First-principles data

Crystal & Symmetry & System & Theory & Remark & Result \\
\hline
the gas-phase dissociative ionization e⁻ + AlHI2 → AlHI + I⁺ + 2 e⁻ & - & - & ωB97M-V//ωB97X-D3(BJ) & not checked against measurements & thermodynamic threshold energy at 0 K 13.78 eV \\
HfPdGa & P-62c & r2SCAN structure & PBEsol + Boltzmann transport with a constant mean free path & the same calculation in r2SCAN missed its lab check; so anisotropic that a polycrystal's value can lie far from the mean & Hall carrier density at 295 K from the absolute value of the average Hall coefficient 0.672 ×10²² cm⁻³; Hall-effect mobility at 295 K per nm of carrier mean free path 2.37 cm2/V·s \\
wurtzite-type AlN with calcium substituted on 16.7% and silicon on 16.7% of the cation sites & - & (0001) thin film under 0% biaxial strain, one quasirandom Al$_{32}$Ca$_8$Si$_8$N$_{48}$ supercell & r2SCAN+rVV10 & this method missed its lab check & kt² 3.6 % \\
non-crystalline In–Ga–Zn oxide with [In]:[Ga]:[Zn] = 2:1:3 & - & In atom (neighbours O at 2.10, 2.14, 2.17, 2.21, 2.29 and 2.51 Å; nearest metal Zn at 2.90 Å; 2.34 Å from the defect) at interstitial H (charge +1; as a hydroxyl; nearest metals Zn at 2.3 Å, In at 2.3 Å, Zn at 2.4 Å, Ga at 2.7 Å and Zn at 3.0 Å) & LAK ΔSCF on r2SCAN geometries & not checked against measurements; a learned potential made the glass; without the cell's charged background, about 0.2 eV higher per unit of positive charge & In 3d XPS binding energy shift vs. the mean over In atoms in the defect-free film 0.39 eV \\